{"formula": "ordered SrPd₂In₀.₅Ga₁.₅", "sg": "P4̄m2", "xc": "r2SCAN", "hyperbolic bandwidth [eV]": 0.00, "average interband ε₂ between 800 and 2500 nm": 41}
{"formula": "Rh₇Pt₃", "sg": "C2/m", "xc": "r2SCAN", "hyperbolic bandwidth [eV]": 0.00, "average interband ε₂ between 800 and 2500 nm": 58}